First-principles data

r²SCAN gives substitutional Ba on the La site in SrLa2O4 (Cmcm, #63) (with 12.5% barium) (remark: doubtful: the cells may differ in a second way, such as a distortion that only some of them made, so their differences needn't come from the stated change) a largest spin moment on one atom of 0.206 μB.

r²SCAN predicts that Pu2ZnPd3 (R-3m, #166) (remark: doubtful: it includes the strain energy of another functional's geometry) has an energy of mixing from PuZn2 and PuPd2 in the Fd-3m structure of -102.6 meV/atom.

HSE06 gives a neutral Ca-on-Bi antisite defect in Ca4PtBiO (I4mm, #107) (35-atom simulation cell, with respect to the elemental phases) (remark: doubtful: it includes the strain energy of another functional's geometry) a formation energy of 4.61 eV.

SOGGA11 predicts that W2S3 (P21/m, #11) has a density of states within about 0.4 eV of the Fermi level of 0.349 states/eV per atom.

optB88-vdW predicts that PdNiGa (P4/nmm, #129) has a density of states within about 0.4 eV of the Fermi level of 0.635 states/eV per atom.

SevenNet-0 (machine-learned potential) gives substitutional Hg on the In site (next to 3 In and 6 La) in La3Co2In4 (P3, #143) (1 out of 12) (remark: doubtful: it relaxed to a cell whose proportions differ from the given one's by over 8%) a substitution energy of -0.14 eV.

SevenNet-l3i5 (machine-learned potential) gives Tl2PtBr4 (P4/mmm) a volume of 36.2 Å³ per atom.

HSE06 predicts that Hf substituting for Ta in Ca2Ta2O7 (C2/m) (1 in 6) has a computed widest gap near the Fermi level of 4.936 eV, a computed gap between filled and empty levels of 1.221 eV, a net spin moment of the cell of 1 μB and a largest spin moment on one atom of 0.473 μB.

PBEsol+DMFT predicts that substitutional vanadium on the Ta site in TaPd5Al (P4/mmm, #123) (1 out of 4) has a largest lasting moment of a d shell in the paramagnet of 2.505 μB and a largest instantaneous moment of a d shell of 2.829 μB.

HSE06 predicts that substitutional P on the S site (next to 3 Ba and 3 Pb) in BaPb2S3 (P-3m1, #164) (with 8.33% phosphorus) (remark: doubtful) has a net spin moment of the cell of 0.250 μB and a largest spin moment on one atom of 0.047 μB.

optPBE-vdW gives a (10-10) film of Ca3RhIn3Ge2 (about 13 Å thick (on the ordered crystal's own axes)) a computed band gap of 0.00 eV.

MS-B86bl gives substitutional Ge on the Si site in Ti2VSi2 (P4/mbm, #127) (1 out of 12) a density of states within about 0.4 eV of the Fermi level of 0.593 states/eV per atom.